{"formula": "BaRu2BP", "sg": "I4mm", "case": "(100) surface, 4.0 Å film", "xc": "TM", "work function [eV]": 4.32}
{"formula": "IrRhNi2Al4", "sg": "P4/mmm", "case": "(110) surface, 8.3 Å film", "xc": "LDA", "work function [eV]": 4.91}
{"formula": "trigonal AlIn2N3(10-10) surface", "sg": "#164", "case": "slab thickness = 5.4 Å", "xc": "HSE", "work function [eV]": 5.33}
{"formula": "cubic IrMnMoSi(110) surface", "sg": "#216", "case": "slab thickness = 4.2 Å", "xc": "PBEsol+SOC", "remark": "doubtful", "work function [eV]": 4.64}
{"formula": "monoclinic Sc8C2O(110) surface", "sg": "#12", "case": "slab thickness = 11.2 Å", "xc": "HSEsol", "work function [eV]": 3.03}
{"formula": "tetragonal Ga2Ni5Si(100) surface", "sg": "#139", "case": "slab thickness = 3.6 Å", "xc": "r2SCAN+rVV10", "work function [eV]": 4.71}
{"formula": "tetragonal GaCoZr4(110) surface", "sg": "#124", "case": "slab thickness = 9.2 Å", "xc": "HSE", "work function [eV]": 3.21}
{"formula": "orthorhombic VTi2Si2Ge(100) surface", "sg": "#65", "case": "slab thickness = 10.6 Å", "xc": "r²SCAN", "work function [eV]": 4.06}